In the lab, Mg2Si (Fm-3m) shows a density of 1.94 g/cm³ (fluorite, 293 K). Within r2SCAN, Mg2Si (space group Fm-3m) is found to have a mass per unit volume of 2.00 g/cm3, an energy above the convex hull of competing phases of -85 meV per atom and a cohesive energy of the solid of 2.90 eV/atom. When YbFeO3 (Pnma) is measured, the density is 8.35 g/cm³ (orthorhombic). orthoferrite YbFeO3 (space group Pnma) was studied in r2SCAN+U, where its mass per unit volume equals 8.33 g/cm3 and its energy above the convex hull of competing phases equals 16 meV per atom. Within PBEsol, RuMo₂Se₄ (space group No. 2) is found to have a mass per unit volume of 6.97 g/cm3. Within r2SCAN, GdNi₃Sn₂ (space group No. 191) is found to have a mass per unit volume of 9.05 g/cm3, an energy above the convex hull of competing phases of 118 meV per atom, a cohesive energy of the solid of 4.39 eV/atom and a density of states at the Fermi energy of 0.77 per eV per atom. In the lab, KMnO4 (Pnma) shows a cohesive energy of 2203.8 kJ/mol (298 K). In the lab, KMnO4 (orthorhombic, Pnma) shows a density of 2.7 g/cm³ (298 K). Within PBE, permanganate of potash (space group No. 81) is found to have a mass per unit volume of 2.44 g/cm3, an energy above the convex hull of competing phases of 10 meV per atom and a cohesive energy of the solid of 4.42 eV/atom. Within PBE, CsSmMgTe₃ (space group No. 63) is found to have a mass per unit volume of 4.77 g/cm3 and an energy above the convex hull of competing phases of -17 meV per atom. Within r2SCAN+rVV10, Li₅BiS₄ (space group No. 11) is found to have a mass per unit volume of 3.36 g/cm3 and a cohesive energy of the solid of 3.52 eV/atom. TlSe-type In₀.₅Ga₀.₅Te (space group No. 140) was studied in r2SCAN, where its mass per unit volume equals 5.90 g/cm3, its energy above the convex hull of competing phases equals 103 meV per atom and its cohesive energy of the solid equals 2.80 eV/atom. Zr₄Ru₄Rh₃As₆ (space group No. 139) was studied in PBE, where its mass per unit volume equals 9.19 g/cm3, its cohesive energy of the solid equals 5.83 eV/atom and its density of states at the Fermi energy equals 0.52 per eV per atom. Within PBE, Cs₃Ac₂Br₉ (space group No. 150) is found to have a mass per unit volume of 3.79 g/cm3, an energy above the convex hull of competing phases of 64 meV per atom and a cohesive energy of the solid of 3.51 eV/atom. BeSe₂O₅ (space group No. 5) was studied in r2SCAN+rVV10, where its mass per unit volume equals 3.73 g/cm3 and its cohesive energy of the solid equals 4.27 eV/atom. CaCd₂MnTe₄ (space group No. 31) was studied in r2SCAN+rVV10, where its mass per unit volume equals 4.81 g/cm3, its energy above the convex hull of competing phases equals 105 meV per atom and its cohesive energy of the solid equals 3.07 eV/atom. Within PBE, Rb₂SnSi₂O₇ (space group No. 166) is found to have a mass per unit volume of 4.25 g/cm3, an energy above the convex hull of competing phases of 28 meV per atom and a cohesive energy of the solid of 5.24 eV/atom. LiMnPO4·6H2O (space group R3) was studied in r2SCAN+U+rVV10, where its mass per unit volume equals 2.16 g/cm3 and its energy above the convex hull of competing phases equals 25 meV per atom. Na₃BiCdO₅ (space group No. 2) was studied in r2SCAN, where its mass per unit volume equals 6.13 g/cm3, its energy above the convex hull of competing phases equals 26 meV per atom and its cohesive energy of the solid equals 3.55 eV/atom. Within PBE, LaPt2AlSi (space group I4mm) is found to have a mass per unit volume of 10.05 g/cm3, an energy above the convex hull of competing phases of 85 meV per atom, a cohesive energy of the solid of 5.69 eV/atom and a density of states at the Fermi energy of 0.73 per eV per atom.